Calculated properties

Calculations on an O atom (neighbours Zn at 1.97 Å (which has 4 O), Zn at 2.02 Å (5 O), In at 2.13 Å (6 O), In at 2.17 Å (6 O)) in amorphous In-Zn-O with In:Zn = 2:1 (defect-free, quenched sample 5, 1 eV broadening, energy scale calibrated to ZnO's measured peak) with r²SCAN with a full core hole (remark: such values missed their lab check; a learned potential made the glass) yield an O K-edge absorption onset at a cross section of 0.25 Mb of 532.14 eV, a normalized first moment of the O K-edge XAS spectrum over 528–548 eV of 538.54 eV, a position of the 1st of 3 absorption peaks at the O K edge of 534.9 eV, an absorption peak position E_peak at the O K edge (peak 2 of 3) of 536.7 eV and an O K-edge absorption peak energy (3rd of 3 peaks) of 542.0 eV.
Calculations on a primary knock-on oxygen atom in IGZO (layered, Ga/Zn-ordered structure, axes b < a < c, bonded to 3 In and 1 Zn, 182-atom cell at 0 K, kicked about 3° off [100], 60° from pointing at a bonded neighbour, on a line that passes 0.9 Å from the In atom 3.9 Å ahead, one trajectory after a recoil of 14.3 eV) with r²SCAN molecular dynamics yield a d_min(In–In) reached in the cell of 3.07 angstrom, a shortest In-O interatomic distance in the supercell during the trajectory of 1.86 angstrom, a shortest In-Zn interatomic distance in the supercell during the trajectory of 3.19 angstrom, a d_min(O–O) reached in the cell of 1.33 angstrom, a shortest O-Zn interatomic distance in the supercell during the trajectory of 1.71 angstrom and a d_min(Zn–Zn) reached in the cell of 3.00 angstrom.
Calculations on an In atom (bonded to 5 O; to 6 O without the defect; 2.43 Å from the defect) at an O vacancy (charge 0; the missing O was bonded to 2 In, 1 Ga and 1 Zn; nearest metals Zn at 1.7 Å, Ga at 1.7 Å, In at 2.4 Å, In at 2.4 Å and Ga at 3.3 Å) in a-In–Ga–Zn–O with cation ratio In:Ga:Zn = 4:1:1 with LAK on r²SCAN geometries (remark: such values missed their lab check, which had only other elements; a learned potential made the glass) yield a ¹¹⁵In nuclear quadrupole coupling constant (C_Q) of 168 MHz.
Calculations on the aqueous conversion of [Ga(CH2N5)(CH3N5)(OH)2(H2O)] (trigonal bipyramidal, singlet, ligand bound by 2 ring N, protonated at ring N) to [Ga(CH2N5)(CH3N5)(OH)2] (tetrahedral, singlet, ligand bound by 2 ring N, protonated at ring N) (balanced by liquid water; ligand, in any protonation state: 5-aminotetrazolate) with r²SCAN-D4/SMD//B3LYP-D4 with no outer waters (remark: not checked against measurements) yield a standard Gibbs energy change (ΔG°, 25 °C) of -6.1 kJ mol⁻¹.
Calculations on Mg_1 on Pt(111) with r²SCAN+rVV10 (remark: the program warned about an electronic state) yield a closest Pt separation at the energetically most favourable adsorption site of 2.54 angstrom, a had at the global-minimum site (zero at the clean surface's outermost atom) of 1.96 angstrom, a Bader charge in the ground-state adsorption site of 1.47 e, an abs(μ_spin) on the adatom (Hirshfeld, lowest site) of 0.00 μB and a ΔE_hcp-fcc of -0.040 eV.
With LAK on r²SCAN geometries, we obtain for InAlP2 (P-4m2) with Be on 3.12% of the Al sites (3.4×10²⁰ cm⁻³) (ordered alloy, periodic array of neutral dopants, at the undoped r2SCAN lattice, no spin-orbit coupling) (remark: the same calculation in HSE06 missed its lab check) a theoretical shift in bandgap energy from the undoped to the doped crystal (host-like band edges) of -0.018 eV.
With HSE06 on r²SCAN geometries, we obtain for the recoil ejection of H from the surface of Si(110) with H beyond one per top Si atom, the excess being 9.6 per nm² (kick along the outward normal to the H atom, which has 1 H-Si bond to the surface and is outermost, 1.25 nm² cell at 0 K) (remark: the same calculation in r2SCAN missed its lab check on differences between elements' cohesive energies) a vertical dissociation energy for removing a neutral hydrogen atom at fixed geometry of 3.71 eV.
With rev-vdW-DF2, we obtain for the band of the skeletal bend at Ge bonded to three Ge and N (one mode per cell) at the reacting site after the step Hf(NEtMe)4 → Hf(NEtMe)3* + NEtMe* on p(2×2) asymmetric-dimer phase of bare Ge(100) (1.3 nm² cell) (remark: the product may have lower forms) a vibrational frequency in the harmonic approximation of 304 1/cm.
With RPBE//rev-vdW-DF2, we obtain for the reaction SiH3Cl* → SiH2Cl* + H* on Si-terminated NbSi2(10-12) precovered with 6.5 Br per nm² (1.53 nm² cell) (remark: the surface itself rearranges; the layer rearranges into a higher form than its reference, and a lower one may exist; getting through the layer probably has a higher barrier; it binds differently on the clean surface) a ΔEa,app (covered − clean), with gas-phase reference states of 1.78 eV.
Calculations on a gain peak (mostly the antisymmetric C-H stretch of CH3 bonded to Al) in the infrared difference spectrum (after less before, reacting groups only, field normal to the surface, 20 cm-1 line width) of the step O-SiMe3* + AlMe3 → O-AlMe2* + SiMe4 (earlier: SiMe3(NMe2) binds at O-H and loses NMe2 as HNMe2) on hydroxylated α-Al2O3(0001) surface with 15.3 bridging OH groups per nm² (1.4 nm² cell) with r²SCAN+rVV10 (remark: such values missed their lab check in r2SCAN+rVV10; the product may have lower forms) yield a vibrational frequency in the harmonic approximation of 3064 1/cm.
Calculations on V on Ru's site in RuSi [Pm-3m] (rich limits set by the pure elements or spontaneous vacancies, ignoring other compounds) with optB86b-vdW on r²SCAN geometries (remark: not checked against measurements; the lone guest isn't fully relaxed) yield a defect formation energy of dissolved V, Ru-rich chemical potentials, bulk V reference of 0.36 eV and a defect formation energy of dissolved V, Si-rich chemical potentials, bulk V reference of -0.24 eV.
With binary-encounter-Bethe (BEB) theory on G0W0 levels//ωB97X-D3(BJ), we obtain for gaseous W(SiMe3)F5 (name: pentafluoro(trimethylsilyl)tungsten) (remark: not checked against measurements) a total electron ionization (EI) cross-section maximum of 22.2 Å² and an energy of the electron-impact ionisation cross-section maximum of 90 eV.
Calculations on the reactant-complex minimum on the gas-phase potential energy surface for the silylation MoBr4 + Si2Cl6 → Mo(SiCl3)Br3 + SiBrCl3 (triplet) with ωB97X-D3(BJ) yield a r_Si–Br (bond formed during the reaction) of 4.29 angstrom and a Mayer bond order (MBO) of the Si–Br bond created during the reaction of 0.00.
With ωB97M-V/SMD//B3LYP-D4, we obtain for the fourth transition state in the aqueous cleavage of the Si-O bond of Si(OH)3-OB(OH)3⁻ (a cluster model of borosilicate glass) by HF with HCl (3 further explicit waters, etchant at 1 mol/L, its parts already together, associative path; at this point: H transfer) a Wiberg bond index of the Si–O bond to the leaving group of 0.43, an IAO charge on the central Si atom of 1.93 e and a charge of the departing O atom in the intrinsic atomic orbital basis of -0.75 e.
Calculations on a vacancy of Te in zinc-blende CdTe [F-43m] (charge 0, atom: Cd with 3 Te at 2.76 to 2.77 Å, 3.4 Å from the defect) with PBEsol ΔSCF on r²SCAN geometries (remark: such values missed their lab check, which had only other elements) yield an EB(Cd 3d) − EB(Cd 3d, perfect crystal) of 0.43 eV.
Calculations on the gas-phase addition MoO2(acac)2 + SiH4 -> Mo(SiH3O)(acac)2(OH), where acac is acetylacetonate (acac: acetylacetonate) with PW6B95-D3(BJ)//ωB97X-D3(BJ) (ωB97X-V for some structures) (remark: not checked against measurements) yield a 298 K activation enthalpy for the singlet channel measured from the separated-reactant asymptote of 117.3 kJ mol⁻¹.
Calculations on a Si dangling bond (backed by three Si) near the interface of HfSiO4 on Si(001) (0.6 Å into the Si from interface 1, the upper (001) face of Si against HfSiO4, total charge +1, reaction: Si-H + H in a bond of the channel → bare Si + H2) with HSE06 + transition-state theory with a kT/h prefactor (remark: one path at one site in one model; the H2 is bound to the site; the reactants have a lower arrangement; this method missed its lab check) yield a common logarithm of the forward rate coefficient in s⁻¹, with zero-point correction, at 125 °C of 4.0 and a common logarithm of the forward rate coefficient in s⁻¹, with zero-point correction, at 400 °C of 7.8.
With HSE06 ΔSCF on r²SCAN+rVV10 geometries, we obtain for a Cl atom (bonded to Ta; Cl-Ta 2.35 Å; one of 4 alike) of intact adsorbed TaCl5 on OH-terminated α-cristobalite SiO2(101) bearing 4.9 single Si–OH groups per square nanometer (coverage 0.61 per nm²) (remark: not checked against measurements) a Cl 2p3/2 CLS relative to gas-phase TaCl5 (Cl bonded to Ta, averaged over 5 atoms) of -1.23 eV.
Calculations on a surface Ga atom (bonded to 5 O, and to C of the adsorbate; 1.6 Å below the adsorbate-free surface's top heavy atom) beside the adsorbed product of the step O-GaMe2* → O-Ga(CH2)* + CH4 (earlier: GaMe3 binds at O-H and loses Me as CH4) on (010) β-Ga2O3 hydroxylated to 5.8 bridging and 5.8 terminal OH/nm² (coverage 0.73 per nm²) with r²SCAN on r²SCAN+rVV10 geometries (remark: the product may have lower forms) yield a Ga Bader charge (ground state) of 1.83 e and a Bader charge on core-ionised Ga, counting the hole's positive charge of 2.16 e.
With DFT (PBEsol), we obtain for a 3-atom Sb cluster on TiN(111), with a full layer of O in the places of the next N (unreacted with the surface) (remark: the same calculation in r2SCAN+rVV10 missed its lab check; an idealized termination) an E_upright/heaped − E_flat of 1.20 eV.
With ωB97M-V//ωB97X-D3(BJ), we obtain for the gas-phase ion-pair formation e⁻ + GeCl2(NMe2) → GeCl2⁻ + NMe2⁺ (rearranged) + e⁻ (remark: not checked against measurements) a thermochemical reaction threshold ΔE(0 K) of 5.49 eV.
Calculations on Sc_Si in sinoite (disilicon dinitride oxide) (net spin 1 μB at charge 0 and 0 μB at charge -1) with HISS yield a ΔQ (0/-1) of 2.06 amu^½ Å and a largest atomic displacement between the 0 and -1 charge states of 0.23 angstrom.
Calculations on an As_N-Mn_Ga pair in gallium(III) nitride (charge -1, spin 5/2, about C3v symmetry, nucleus: Mn with 3 N at 2.05 Å and 1 As at 2.35 Å, part of the defect and with the most spin) with PBEsol on HSE06 geometries (remark: transition-metal guests' couplings missed their lab check; the orbital term is left out, and may be large) yield a ⁵⁵Mn Fermi contact parameter of -62.9 MHz and an axial hyperfine constant b(⁵⁵Mn) (A∥ = A_iso + 2b) of -2.28 MHz.
Calculations on a surface Zn atom (bonded to 2 O, and to 2 F of the adsorbate; level with the adsorbate-free surface's top heavy atom) beside the adsorbed product of the step WF5* → WF4* + F* (earlier: WF6 dissociates at its bond to F) on bare wurtzite ZnO(10-10) surface (coverage 0.75 per nm²) with PBEsol ΔSCF on r²SCAN+rVV10 geometries (remark: its lab check passed, but had no case like this; its calibration, in a metal, may not carry over; the product may have lower forms) yield a BE(Zn 2p3/2) relative to E_vac of the surface prior to adsorption (single-line experimental calibration) of 1026.83 eV.
With HSE06 hybrid DFT, we obtain for an Al atom (bonded to 4 N at 1.84 to 2.21 Å; 2.7 Å from the defect's centre; 0.8 Å into the Al0.25Ga0.75N from the interface at the Ga face (0001) of GaN) at an N vacancy (charge +3; 3.5 Å into the Al0.25Ga0.75N from the interface at the Ga face (0001) of GaN) in a stack of pseudomorphic Al0.25Ga0.75N on GaN(0001) (remark: one small model of the interface; the alloy is an ordered stand-in) a q_Al (IAO, ground state) of 1.11 e.
Calculations on F-43m BAs containing 5.7×10²⁰ cm⁻³ of Si_B defects (1.56% of B sites) (periodic array of neutral dopants, at the undoped r2SCAN lattice, no spin-orbit coupling) with r2SCAN meta-GGA (remark: not checked against measurements) yield an electron Fermi energy referenced to the conduction band edge of 0.192 eV.
Calculations on an Al_Hf-Ta_Hf pair in monoclinic hafnia [P21/c] (charge -1, spin 1/2, about C1 symmetry, nucleus: O with 1 Ta at 2.02 Å and 2 Hf at 2.09 to 2.12 Å, 2.02 Å from the atom with the most spin) with r²SCAN on HSE06 geometries yield a ¹⁷O quadrupole coupling constant of -1.32 MHz and a local spin population from Voronoi analysis of 0.026 electrons.
Calculations on gaseous HfCpMe3 (name: (cyclopentadienyl)trimethylhafnium) with G0W0@ωB97X-D3(BJ)//ωB97X-D3(BJ) (remark: not checked against measurements) yield an EB of occupied level 1 (numbered from the HOMO, degenerate levels grouped) of 9.1 eV, an EB of occupied level 2 (numbered from the HOMO, degenerate levels grouped) of 9.5 eV, an EB of occupied level 3 (numbered from the HOMO, degenerate levels grouped) of 9.9 eV, an EB of occupied level 4 (numbered from the HOMO, degenerate levels grouped) of 13.1 eV, an EB of occupied level 5 (numbered from the HOMO, degenerate levels grouped) of 13.4 eV and an EB of occupied level 6 (numbered from the HOMO, degenerate levels grouped) of 13.5 eV.
Calculations on one Zr atom on free-standing monolayer 1H-MoSe2 with one Se vacancy in the upper face with rev-vdW-DF2 on r²SCAN+rVV10 geometries (remark: not checked against measurements; from below, a trap on the path costs more to leave; the highest hop lies on one face, not in the crossing; assumes that the spin changes freely) yield a ΔE‡ for downward passage through the sheet, relative to the landing site on the upper face of 4.62 eV and an energy barrier for penetration through the sheet from below, measured from the landing site of 0.65 eV.
Calculations on a surface Co atom (bonded to 7 Si, and to In of the adsorbate; 0.6 Å below the adsorbate-free surface's top heavy atom; one of 3 alike) beside reacted InMe3 (split into CH3In (on Co and Si), CH3 (on Co and Si) and CH3 (on Si)) on CoSi2(111) without adsorbates, its outer trilayer consisting of one Co plane between two Si planes (coverage 0.91 per nm²) with PBEsol ΔSCF on r²SCAN+rVV10 geometries (remark: its lab check passed, but had no case like this; other products may be lower) yield a cobalt 2p3/2 core-electron binding energy shift (ΔCEBE) from the same level in the substrate of -0.21 eV.
With ωB97M-V/SMD//B3LYP-D4, we obtain for aqueous Si–N bond cleavage in Si(NHSiH3)(NH2)2-NHSiH3 (Si3N4 cluster model) by H2O with the assistance of NH3 (3 further explicit waters, etchant at 1 mol/L, associative path) (remark: this method missed its lab check; ωB97M-V's Si-N barriers are far below those from measured etch rates) a gas-phase electronic component of the free-energy barrier at 25 °C of 3.9 kJ mol⁻¹, an implicit solvation contribution to the free energy barrier at 25 °C of -1.3 kJ mol⁻¹, a ZPE correction to the activation free energy at 25 °C of 7.8 kJ mol⁻¹, a thermal enthalpy contribution to the Gibbs free energy of activation at 25 °C of -4.6 kJ mol⁻¹ and an entropic component of the activation free energy (−TΔS, 25 °C) of 64.0 kJ mol⁻¹.
With PBEsol on r²SCAN+rVV10 geometries, we obtain for a wurtzite GaN (0001) film sandwiched between short-circuited MoO2-terminated SrMoO3(001) electrodes (8 cation planes thick, cubic perovskite SrMoO3 strained to fit the film, abrupt single-domain model) (remark: the same calculation in HSE06 missed its lab check; a band edge is near the Fermi level in r2SCAN+rVV10, so carriers may spill into the film; in GaN, electron barriers came out too high and hole barriers too low) a Schottky barrier for electrons ΦBn (P away from the contact) of 1.19 eV, an electron barrier height for polarization directed toward the interface of 0.11 eV, a hole barrier height for polarization directed away from the interface of 0.74 eV and a depth of the valence-band maximum below the electrode Fermi level (P toward the interface) of 1.82 eV.